{"compound": "ordered Ta₀.₆Nb₀.₄C", "space_group": "R-3m", "system": "neutral Nb vacancy defect (v_Nb), 40-atom cell", "method": "DFT-PBE", "average displacement of first-nearest-neighbor atoms away from the defect site [angstrom]": 0.030, "largest displacement of a host atom [angstrom]": 0.085}
{"compound": "Mg₅Ge", "space_group": "R32", "system": "neutral Mg vacancy defect (v_Mg) (next to 2 Ge and 10 Mg), 24-atom cell", "method": "DFT-PBE", "average displacement of first-nearest-neighbor atoms away from the defect site [angstrom]": -0.048, "largest displacement of a host atom [angstrom]": 0.147}
{"compound": "Ti₅SiN₈", "space_group": "I-4", "system": "neutral Ti vacancy defect (v_Ti) (site 1 of 2), 28-atom cell", "method": "DFT (r2SCAN)", "average displacement of first-nearest-neighbor atoms away from the defect site [angstrom]": 0.100, "largest displacement of a host atom [angstrom]": 0.148}
{"compound": "AlSb", "system": "neutral Sb-on-Al antisite defect (Sb_Al), 54-atom cell", "method": "DFT-PBEsol", "average displacement of first-nearest-neighbor atoms away from the defect site [angstrom]": 0.245, "largest displacement of a host atom [angstrom]": 0.245}
{"compound": "ScZnGaO₄", "space_group": "R3m", "system": "neutral O vacancy defect (v_O) (next to 3 Sc and 1 Zn), 28-atom cell", "method": "DFT (LDA)", "average displacement of first-nearest-neighbor atoms away from the defect site [angstrom]": -0.067, "largest displacement of a host atom [angstrom]": 0.428}
{"compound": "Al3In", "space_group": "I4/mmm", "system": "neutral In vacancy, 36-atom cell", "method": "DFT-PBEsol", "average displacement of first-nearest-neighbor atoms away from the defect site [angstrom]": -0.121, "largest displacement of a host atom [angstrom]": 0.215}
{"compound": "Ga6AsSb5", "space_group": "Pm", "system": "neutral Sb vacancy (site 4 of 5), 24-atom cell", "method": "DFT-PBEsol", "average displacement of first-nearest-neighbor atoms away from the defect site [angstrom]": -0.312, "largest displacement of a host atom [angstrom]": 1.009}
{"compound": "ordered InP₀.₂₅As₀.₅Sb₀.₂₅", "space_group": "R3m", "system": "neutral P vacancy defect (v_P), 32-atom cell", "method": "DFT-PBEsol", "average displacement of first-nearest-neighbor atoms away from the defect site [angstrom]": -0.244, "largest displacement of a host atom [angstrom]": 0.828}
{"compound": "ordered PtS₀.₇₅Se₀.₇₅Te₀.₅", "space_group": "Pm", "system": "neutral Se vacancy defect (v_Se) (site 2 of 3), 24-atom cell", "method": "PBE+D3(BJ)", "average displacement of first-nearest-neighbor atoms away from the defect site [angstrom]": -0.016, "largest displacement of a host atom [angstrom]": 0.089}
{"compound": "Bi₂O₂S", "space_group": "Fmmm", "system": "neutral Bi vacancy defect (v_Bi), 25-atom cell", "method": "DFT-PBEsol", "average displacement of first-nearest-neighbor atoms away from the defect site [angstrom]": 0.118, "largest displacement of a host atom [angstrom]": 0.156}
{"compound": "MgCdZn2O4", "space_group": "P3m1", "system": "neutral Mg vacancy, 32-atom cell", "method": "DFT-PBEsol", "average displacement of first-nearest-neighbor atoms away from the defect site [angstrom]": 0.204, "largest displacement of a host atom [angstrom]": 0.210}
{"compound": "TiMoN₂", "space_group": "C2/m", "system": "neutral N vacancy defect (v_N) (next to 2 Mo and 4 Ti), 32-atom cell", "method": "DFT-PBEsol", "average displacement of first-nearest-neighbor atoms away from the defect site [angstrom]": 0.049, "largest displacement of a host atom [angstrom]": 0.075}
{"compound": "ScGaAl6N8", "space_group": "C2/m", "system": "neutral Al vacancy (site 2 of 3), 48-atom cell", "method": "DFT-PBEsol", "average displacement of first-nearest-neighbor atoms away from the defect site [angstrom]": 0.132, "largest displacement of a host atom [angstrom]": 0.163}
{"compound": "ordered W₀.₅Mo₀.₅N", "space_group": "P3m1", "system": "neutral Mo vacancy defect (v_Mo) (site 2 of 2), 32-atom cell", "method": "DFT-PBE", "average displacement of first-nearest-neighbor atoms away from the defect site [angstrom]": -0.022, "largest displacement of a host atom [angstrom]": 0.148}
{"compound": "Ga₂Al₂N₃Sb", "space_group": "Pm", "system": "neutral Sb-on-Ga antisite defect (Sb_Ga) (next to 1 N), 32-atom cell", "method": "DFT (r2SCAN)", "average displacement of first-nearest-neighbor atoms away from the defect site [angstrom]": -0.093, "largest displacement of a host atom [angstrom]": 0.255}
{"compound": "YScN₂", "space_group": "P-1", "system": "neutral N vacancy defect (v_N) (next to 2 Sc and 4 Y), 24-atom cell", "method": "DFT (LDA)", "average displacement of first-nearest-neighbor atoms away from the defect site [angstrom]": 0.056, "largest displacement of a host atom [angstrom]": 0.128}
{"compound": "ordered In₁.₅Al₀.₅O₃", "space_group": "R3", "system": "neutral In vacancy defect (v_In) (site 2 of 3), 40-atom cell", "method": "DFT-PBEsol", "average displacement of first-nearest-neighbor atoms away from the defect site [angstrom]": 0.169, "largest displacement of a host atom [angstrom]": 0.353}
{"compound": "Pb₃SSe₂", "space_group": "Immm", "system": "neutral Se-on-Pb antisite defect (Se_Pb) (site 2 of 2), 30-atom cell", "method": "DFT-PBE", "average displacement of first-nearest-neighbor atoms away from the defect site [angstrom]": -0.128, "largest displacement of a host atom [angstrom]": 0.404}
{"compound": "ordered Hf₀.₅Zr₀.₅SiO₄", "space_group": "I-4m2", "system": "neutral Hf-on-Si antisite defect (Hf_Si) (site 2 of 2), 36-atom cell", "method": "DFT-PBEsol", "average displacement of first-nearest-neighbor atoms away from the defect site [angstrom]": 0.232, "largest displacement of a host atom [angstrom]": 0.255}
{"compound": "ordered HfTa₀.₅Nb₀.₅N₂", "space_group": "P3m1", "system": "neutral N vacancy defect (v_N) (next to 3 Hf and 3 Ta), 32-atom cell", "method": "DFT-PBE", "average displacement of first-nearest-neighbor atoms away from the defect site [angstrom]": -0.002, "largest displacement of a host atom [angstrom]": 0.043}
{"compound": "TiSn₂Se₆", "space_group": "P-3m1", "system": "neutral Sn-on-Ti antisite defect (Sn_Ti), 36-atom cell", "method": "PBE+D3(BJ)", "average displacement of first-nearest-neighbor atoms away from the defect site [angstrom]": 0.130, "largest displacement of a host atom [angstrom]": 0.133}
{"compound": "ordered MgS₀.₅Se₀.₂₅Te₀.₂₅", "space_group": "Cmmm", "system": "neutral Se vacancy defect (v_Se), 32-atom cell", "method": "DFT-PBEsol", "average displacement of first-nearest-neighbor atoms away from the defect site [angstrom]": -0.128, "largest displacement of a host atom [angstrom]": 0.141}
{"compound": "6H-ZnS", "space_group": "P63mc", "system": "neutral S vacancy (site 2 of 3), 36-atom cell", "method": "DFT-PBEsol", "average displacement of first-nearest-neighbor atoms away from the defect site [angstrom]": -0.271, "largest displacement of a host atom [angstrom]": 0.537}
{"compound": "ZrP₂", "space_group": "Pnma", "system": "neutral Zr vacancy defect (v_Zr), 24-atom cell", "method": "DFT-PBEsol", "average displacement of first-nearest-neighbor atoms away from the defect site [angstrom]": -0.047, "largest displacement of a host atom [angstrom]": 0.243}
{"compound": "ordered Mg₀.₅Cd₀.₅S₀.₅Se₀.₅", "space_group": "Pmm2", "system": "neutral S-on-Se antisite defect (S_Se) (site 1 of 3), 24-atom cell", "method": "DFT-PBEsol", "average displacement of first-nearest-neighbor atoms away from the defect site [angstrom]": -0.090, "largest displacement of a host atom [angstrom]": 0.092}
{"compound": "ScInAlN3", "space_group": "P3m1", "system": "neutral Al-on-In antisite, 24-atom cell", "method": "DFT-PBE", "average displacement of first-nearest-neighbor atoms away from the defect site [angstrom]": -0.115, "largest displacement of a host atom [angstrom]": 0.366}
{"compound": "ordered MgSn₀.₅Ge₀.₅O₃", "space_group": "R3", "system": "neutral Ge vacancy defect (v_Ge), 40-atom cell", "method": "DFT-PBEsol", "average displacement of first-nearest-neighbor atoms away from the defect site [angstrom]": 0.270, "largest displacement of a host atom [angstrom]": 0.297}
{"compound": "Ge5Si", "space_group": "P63mc", "system": "neutral Ge vacancy (site 2 of 5), 36-atom cell", "method": "DFT-PBE", "average displacement of first-nearest-neighbor atoms away from the defect site [angstrom]": -0.370, "largest displacement of a host atom [angstrom]": 0.441}
{"compound": "AgPdAl₂", "space_group": "Fm-3m", "system": "neutral Ag vacancy defect (v_Ag), 32-atom cell", "method": "DFT (r2SCAN)", "average displacement of first-nearest-neighbor atoms away from the defect site [angstrom]": -0.144, "largest displacement of a host atom [angstrom]": 0.144}
{"compound": "CaCdSi2O6", "space_group": "C2/c", "system": "neutral O vacancy (site 1 of 3), 40-atom cell", "method": "DFT (r2SCAN)", "average displacement of first-nearest-neighbor atoms away from the defect site [angstrom]": -0.216, "largest displacement of a host atom [angstrom]": 0.331}
{"compound": "WSSe", "space_group": "P-6m2", "system": "neutral S vacancy defect (v_S), 24-atom cell", "method": "PBE+D3(BJ)", "average displacement of first-nearest-neighbor atoms away from the defect site [angstrom]": -0.039, "largest displacement of a host atom [angstrom]": 0.044}
{"compound": "ordered Sn₀.₈₇₅Si₀.₁₂₅", "space_group": "P3m1", "system": "neutral Si vacancy defect (v_Si), 32-atom cell", "method": "DFT (r2SCAN)", "average displacement of first-nearest-neighbor atoms away from the defect site [angstrom]": -0.420, "largest displacement of a host atom [angstrom]": 1.555}